{"formula": "triclinic Ge1 Si8 Sn1", "sg": "P1, no. 1", "case": "neutral Si monovacancy (site 2 of 8), 30-atom supercell, elemental reference states", "xc": "TM", "remark": "doubtful: it includes the strain energy of another functional's geometry", "formation energy E_f [eV]": 2.37}
{"formula": "CaMgY2", "sg": "P4/mmm", "xc": "r²SCAN+SOC", "N(E) within ~0.2 eV of E_F [states/eV per atom]": 1.019, "mean magnitude of the group velocity on the Fermi surface [10⁵ m/s]": 1.973}
{"formula": "Mg12Zn2In3Ga", "sg": "P-6", "xc": "SevenNet-0 (machine-learned potential)", "G_Hill [GPa]": 9.73, "VRH Young's modulus [GPa]": 27.02, "frequency of the highest optical mode at Γ in the computed cell [cm-1]": 221.8, "enthalpy of mixing ΔH_mix from the P6̄2m end members Mg₆ZnGa₂ and Mg₆ZnIn₂ [meV atom⁻¹]": -0.417, "Poisson's ratio (Voigt–Reuss–Hill average)": 0.389, "polycrystalline longitudinal sound velocity [km/s]": 3.876}
{"formula": "Zn4SeSTe2", "sg": "I-4", "xc": "HSE06", "enthalpy of formation [eV/atom]": -0.73}
{"formula": "LaRh2P2", "sg": "P3221", "case": "neutral La vacancy, 30-atom cell, from the pure elements", "xc": "BEEF-vdW", "remark": "doubtful: it includes the strain energy of another functional's geometry", "formation energy E_f [eV]": 3.48}
{"formula": "NiAs-type cobalt monoantimonide", "xc": "PBEsol", "N(E) within ~0.4 eV of E_F [states/eV per atom]": 0.711}
{"formula": "orthorhombic Ca1 Pd2 Sb1", "sg": "Pnma, no. 62", "case": "Zr substituting for Ca, 1/8 substitution", "xc": "PBEsol", "N(E) within ~0.4 eV of E_F [states/eV per atom]": 0.344}
{"formula": "AgInSe2", "sg": "Pna21", "case": "(010) surface, 8.5 Å film", "xc": "optB86b-vdW", "E_vac − E_VBM [eV]": 5.68}
{"formula": "Cr4Al", "sg": "I4/m", "case": "(110) surface, 18.1 Å film", "xc": "HSE03", "remark": "doubtful: it includes the strain energy of another functional's geometry", "γ_surf [J m-2]": 3.66}
{"formula": "Ba3SiCl2", "sg": "Immm", "case": "(100) surface, 9.4 Å film", "xc": "PET-OMAD-S+D3(BJ) (machine-learned potential)", "γ_surf [J m-2]": 0.67}
{"formula": "monoclinic Cl2 Cr1 H4 O2", "sg": "C2/m, no. 12", "case": "S substituting for O, 1/6 substitution", "xc": "PBEsol", "remark": "not the ground state", "average bond length at the dopant site (2 nearest neighbors) [Å]": 1.378}
{"formula": "rhombohedral N2 Ta1 Y1", "sg": "R3̄m, no. 166", "case": "S substituting for N, 1/14 substitution", "xc": "optB88-vdW", "N(E) within ~0.4 eV of E_F [states/eV per atom]": 0.340}